Computed values

At the r2SCAN level, a bromine atom occupying an oxygen lattice site in α-quartz silicon(IV) oxide (P3$_{2}$21) shows a Bader charge of the Br atom (defect charge +1) of -0.71 e, a Bader charge of the Br atom (defect charge 0) of -0.71 e and a Bader charge of the Br atom (defect charge -1) of -0.72 e.
At the r2SCAN level, Br on N's site in wurtzite AlN (P63mc) (remark: this charge state isn't settled) shows a Bader charge of the Br atom (defect charge +2) of -0.96 e, a Bader charge of the Br atom (defect charge 0) of -0.97 e and a Bader charge of the Br atom (defect charge -1) of -0.96 e.
According to r2SCAN, a bromine atom occupying a silicon lattice site in hexagonal moly disilicide (remark: this charge state isn't settled; may be far off, from a poor partition) has a Bader charge of the Br atom (defect charge +1) of -0.53 e, a Bader charge of the Br atom (defect charge -1) of -0.58 e and a Bader charge of the Br atom (defect charge -3) of -0.61 e.